Calculated properties

optPBE-vdW run on TaSnSSe3 in Pm, sheet, 2 layers finished: DOS near EF (about ±0.2 eV) = 0.388 states/eV per atom
SG4 run on ThAsS in P4/nmm, (101) surface, 10.7 Å film (remark: doubtful) finished: DOS near EF (about ±0.2 eV) = 0.283 states/eV per atom
PBEsol+SOC run on MgNd2Ni2 in P4/mbm finished: DOS near EF (about ±0.2 eV) = 3.226 states/eV per atom, highest spin moment of any atom = 3.020 μB, maximum absolute local orbital moment = 3.030 μB
r2SCAN+D3(BJ)-ATM run on Sc4IrCu2Zn(10-10) slab in R-3m, 6.6 Å thick film finished: DOS near EF (about ±0.2 eV) = 0.723 states/eV per atom